Hf-Nb-Ru-Zn compound HfNbRuZn (I4/mmm) | MACE-MPA-0 (machine-learned potential) (remark: doubtful: it relaxed to a cell whose proportions differ from the given one's by over 8%) | lowest ω_opt(Γ) (< 0 if imaginary) 69.20 1/cm
La2Ni2GeSi (P-6m2) | DFT (PBEsol) | lowest ω_opt(Γ) (< 0 if imaginary) 75.99 1/cm | phonon-limited in-plane resistivity ρab at room temperature 42.44 μΩ cm | 300 K lattice-scattering resistivity along c 159.9 μΩ cm | e-ph coupling constant 0.844 | electron mean free path (EMFP) at room temperature 2.492 nm
Ni-Ag-In compound NiAgIn4 (P4/mmm) | DFT (PBEsol) | lowest ω_opt(Γ) (< 0 if imaginary) 73.29 1/cm
WSSe (R3m) | GFN1-xTB (tight binding) (remark: doubtful: it relaxed to a cell whose proportions differ from the given one's by over 8%) | lowest ω_opt(Γ) (< 0 if imaginary) 214.2 1/cm